## exchange reaction MoOCl4(g) + Al(CH3)3(g) → MoO(CH3)Cl3(g) + Al(CH3)2Cl(g)
transition-state theory with Eckart tunneling on r2SCAN-D4//ωB97X-D3(BJ) results
remark: not checked against measurements; overstated, as the saddle lies below the reactants
log10 of the high-pressure-limit rate constant (cm³ molecule⁻¹ s⁻¹) at 100 °C: -11.4
log10 of the high-pressure-limit rate constant (cm³ molecule⁻¹ s⁻¹) at 200 °C: -12.2
log10 of the high-pressure-limit rate constant (cm³ molecule⁻¹ s⁻¹) at 300 °C: -12.8
log10 of the high-pressure-limit rate constant (cm³ molecule⁻¹ s⁻¹) at 400 °C: -13.1

## the gas-phase ligand exchange SiF4 + SiH2Cl2 → SiClF3 + SiH2ClF
transition-state theory with Eckart tunneling on r2SCAN-D4//ωB97X-D3(BJ) results
remark: not checked against measurements
log10 of the high-pressure-limit rate constant (cm³ molecule⁻¹ s⁻¹) at 100 °C: -35.1
log10 of the high-pressure-limit rate constant (cm³ molecule⁻¹ s⁻¹) at 200 °C: -30.6
log10 of the high-pressure-limit rate constant (cm³ molecule⁻¹ s⁻¹) at 300 °C: -27.7
log10 of the high-pressure-limit rate constant (cm³ molecule⁻¹ s⁻¹) at 400 °C: -25.6

## the gas-phase ligand exchange GaF3 + BH3 → GaHF2 + BH2F
transition-state theory with Eckart tunneling on PW6B95-D3(BJ)//ωB97X-D3(BJ) results
remark: not checked against measurements; in ωB97M-V at 300 °C it's limited by collisions, so only an upper bound; overstated, as the saddle lies below the reactants
log10 of the high-pressure-limit rate constant (cm³ molecule⁻¹ s⁻¹) at 100 °C: -9.2
log10 of the high-pressure-limit rate constant (cm³ molecule⁻¹ s⁻¹) at 200 °C: -9.2
log10 of the high-pressure-limit rate constant (cm³ molecule⁻¹ s⁻¹) at 300 °C: -9.1
log10 of the high-pressure-limit rate constant (cm³ molecule⁻¹ s⁻¹) at 400 °C: -9.1

## gas-phase oxidative addition of CH3CH2I to Co(CO)2(NO) to form Co(C2H5)I(CO)2(NO)
transition-state theory with Eckart tunneling on PW6B95-D3(BJ)//ωB97X-D3(BJ) results
remark: the same calculation in ωB97M-V missed its lab check on rates; spin-contaminated; may be far slower at low pressure; backside and radical paths weren't searched
log10 of the high-pressure-limit rate constant (cm³ molecule⁻¹ s⁻¹) at 100 °C: -23.3
log10 of the high-pressure-limit rate constant (cm³ molecule⁻¹ s⁻¹) at 200 °C: -21.6
log10 of the high-pressure-limit rate constant (cm³ molecule⁻¹ s⁻¹) at 300 °C: -20.5
log10 of the high-pressure-limit rate constant (cm³ molecule⁻¹ s⁻¹) at 400 °C: -19.6

## the gas-phase reaction NH3 + Si(OH)(OSiH3)3 → H2O + Si(NH2)(OSiH3)3, second reactant: a molecular model of a lone silanol; surface modeled: silica
transition-state theory with Eckart tunneling on r2SCAN-D4//ωB97X-D3(BJ) results
remark: not checked against measurements
log10 of the high-pressure-limit rate constant (cm³ molecule⁻¹ s⁻¹) at 100 °C: -33.6
log10 of the high-pressure-limit rate constant (cm³ molecule⁻¹ s⁻¹) at 200 °C: -29.7
log10 of the high-pressure-limit rate constant (cm³ molecule⁻¹ s⁻¹) at 300 °C: -27.1
log10 of the high-pressure-limit rate constant (cm³ molecule⁻¹ s⁻¹) at 400 °C: -25.2

## protonolysis reaction TiI4(g) + H2O2(g) → Ti(OOH)I3(g) + HI(g)
transition-state theory with Eckart tunneling on r2SCAN-D4//ωB97X-D3(BJ) results
remark: the same calculation in ωB97M-V missed its lab check on rates
log10 of the high-pressure-limit rate constant (cm³ molecule⁻¹ s⁻¹) at 100 °C: -12.4
log10 of the high-pressure-limit rate constant (cm³ molecule⁻¹ s⁻¹) at 200 °C: -12.8
log10 of the high-pressure-limit rate constant (cm³ molecule⁻¹ s⁻¹) at 300 °C: -13.0
log10 of the high-pressure-limit rate constant (cm³ molecule⁻¹ s⁻¹) at 400 °C: -13.1

## the gas-phase protolysis Si(CH3)3(N(CH3)2) + HI → SiI(CH3)2(N(CH3)2) + CH4
transition-state theory with Eckart tunneling on PW6B95-D3(BJ)//ωB97X-D3(BJ) results
remark: the same calculation in ωB97M-V missed its lab check on rates
log10 of the high-pressure-limit rate constant (cm³ molecule⁻¹ s⁻¹) at 100 °C: -28.7
log10 of the high-pressure-limit rate constant (cm³ molecule⁻¹ s⁻¹) at 200 °C: -25.6
log10 of the high-pressure-limit rate constant (cm³ molecule⁻¹ s⁻¹) at 300 °C: -23.6
log10 of the high-pressure-limit rate constant (cm³ molecule⁻¹ s⁻¹) at 400 °C: -22.1

## exchange reaction WO2Cl2(g) + AlH3(g) → WH(O)2Cl(g) + AlH2Cl(g)
transition-state theory with Eckart tunneling on PW6B95-D3(BJ)//ωB97X-D3(BJ) results
remark: not checked against measurements; in ωB97M-V at 300 °C it's limited by collisions, so only an upper bound; overstated, as the saddle lies below the reactants
log10 of the high-pressure-limit rate constant (cm³ molecule⁻¹ s⁻¹) at 100 °C: -9.4
log10 of the high-pressure-limit rate constant (cm³ molecule⁻¹ s⁻¹) at 200 °C: -9.3
log10 of the high-pressure-limit rate constant (cm³ molecule⁻¹ s⁻¹) at 300 °C: -9.3
log10 of the high-pressure-limit rate constant (cm³ molecule⁻¹ s⁻¹) at 400 °C: -9.2

## exchange reaction PtCl2(CO)2(g) + Zn(C2H5)2(g) → Pt(C2H5)Cl(CO)2(g) + Zn(C2H5)Cl(g)
transition-state theory with Eckart tunneling on PW6B95-D3(BJ)//ωB97X-D3(BJ) results
remark: not checked against measurements
log10 of the high-pressure-limit rate constant (cm³ molecule⁻¹ s⁻¹) at 100 °C: -18.7
log10 of the high-pressure-limit rate constant (cm³ molecule⁻¹ s⁻¹) at 200 °C: -18.1
log10 of the high-pressure-limit rate constant (cm³ molecule⁻¹ s⁻¹) at 300 °C: -17.7
log10 of the high-pressure-limit rate constant (cm³ molecule⁻¹ s⁻¹) at 400 °C: -17.4

## gas-phase reaction Si(CH3)3(OCH3) + cyclo[OSiH2OSiH2] → Si(CH3)3(OSiH2OSiH2OCH3), second reactant: a molecular model of a siloxane ring of two Si; surface modeled: silica
transition-state theory with Eckart tunneling on r2SCAN-D4//ωB97X-D3(BJ) results
remark: not checked against measurements
log10 of the high-pressure-limit rate constant (cm³ molecule⁻¹ s⁻¹) at 100 °C: -20.3
log10 of the high-pressure-limit rate constant (cm³ molecule⁻¹ s⁻¹) at 200 °C: -19.4
log10 of the high-pressure-limit rate constant (cm³ molecule⁻¹ s⁻¹) at 300 °C: -18.8
log10 of the high-pressure-limit rate constant (cm³ molecule⁻¹ s⁻¹) at 400 °C: -18.3

## abstraction reaction SiH3Cl + H → SiH3 + HCl in the gas phase
transition-state theory with Eckart tunneling on ωB97M-V//ωB97X-D3(BJ) results
remark: a lower saddle may exist
log10 of the high-pressure-limit rate constant (cm³ molecule⁻¹ s⁻¹) at 100 °C: -22.4
log10 of the high-pressure-limit rate constant (cm³ molecule⁻¹ s⁻¹) at 200 °C: -19.8
log10 of the high-pressure-limit rate constant (cm³ molecule⁻¹ s⁻¹) at 300 °C: -18.1
log10 of the high-pressure-limit rate constant (cm³ molecule⁻¹ s⁻¹) at 400 °C: -16.9

## the gas-phase ligand exchange SiH2Cl2 + AlI3 → SiH2ClI + AlClI2
transition-state theory with Eckart tunneling on PW6B95-D3(BJ)//ωB97X-D3(BJ) results
remark: not checked against measurements
log10 of the high-pressure-limit rate constant (cm³ molecule⁻¹ s⁻¹) at 100 °C: -20.0
log10 of the high-pressure-limit rate constant (cm³ molecule⁻¹ s⁻¹) at 200 °C: -19.0
log10 of the high-pressure-limit rate constant (cm³ molecule⁻¹ s⁻¹) at 300 °C: -18.2
log10 of the high-pressure-limit rate constant (cm³ molecule⁻¹ s⁻¹) at 400 °C: -17.7

## gas-phase abstraction Rh(MeCp)(chd) + H → Rh(cyclo[C(CH2)CHCHCHCH])(chd) + H2, chd: 1,3-cyclohexadiene
transition-state theory with Eckart tunneling on PW6B95-D3(BJ)//ωB97X-D3(BJ) results
remark: not checked against measurements
log10 of the high-pressure-limit rate constant (cm³ molecule⁻¹ s⁻¹) at 100 °C: -13.3
log10 of the high-pressure-limit rate constant (cm³ molecule⁻¹ s⁻¹) at 200 °C: -12.9
log10 of the high-pressure-limit rate constant (cm³ molecule⁻¹ s⁻¹) at 300 °C: -12.6
log10 of the high-pressure-limit rate constant (cm³ molecule⁻¹ s⁻¹) at 400 °C: -12.4

## abstraction reaction WO2Cl2 + H → WO2Cl + HCl in the gas phase
transition-state theory with Eckart tunneling on CCSD(T)//ωB97X-D3(BJ) results
remark: not checked against measurements; strong spin-orbit coupling is left out; its basis overbinds saddles with such heavy atoms, so the barrier is probably too low
log10 of the high-pressure-limit rate constant (cm³ molecule⁻¹ s⁻¹) at 100 °C: -13.2
log10 of the high-pressure-limit rate constant (cm³ molecule⁻¹ s⁻¹) at 200 °C: -12.6
log10 of the high-pressure-limit rate constant (cm³ molecule⁻¹ s⁻¹) at 300 °C: -12.2
log10 of the high-pressure-limit rate constant (cm³ molecule⁻¹ s⁻¹) at 400 °C: -11.9

## the gas-phase abstraction Ru(CH2CHCHCH2)(PhEt) + CH3 → Ru(cyclo[C(CH2CH2)CHCHCHCHCH])(CH2CHCHCH2) + CH4, PhEt: ethylbenzene
transition-state theory with Eckart tunneling on ωB97M-V//ωB97X-D3(BJ) results
remark: not checked against measurements
log10 of the high-pressure-limit rate constant (cm³ molecule⁻¹ s⁻¹) at 100 °C: -20.6
log10 of the high-pressure-limit rate constant (cm³ molecule⁻¹ s⁻¹) at 200 °C: -19.4
log10 of the high-pressure-limit rate constant (cm³ molecule⁻¹ s⁻¹) at 300 °C: -18.4
log10 of the high-pressure-limit rate constant (cm³ molecule⁻¹ s⁻¹) at 400 °C: -17.7

## gas-phase protolysis Mo(CH2CHCH2)Cp(CO)2 + CH3OH → Mo(CH2CHCH2)(CH3O)(CO)2 + CpH
transition-state theory with Eckart tunneling on ωB97M-V//ωB97X-D3(BJ) results
remark: this method missed its lab check on rates; part of the path wasn't followed, so the barrier may be higher
log10 of the high-pressure-limit rate constant (cm³ molecule⁻¹ s⁻¹) at 100 °C: -36.1
log10 of the high-pressure-limit rate constant (cm³ molecule⁻¹ s⁻¹) at 200 °C: -31.5
log10 of the high-pressure-limit rate constant (cm³ molecule⁻¹ s⁻¹) at 300 °C: -28.5
log10 of the high-pressure-limit rate constant (cm³ molecule⁻¹ s⁻¹) at 400 °C: -26.4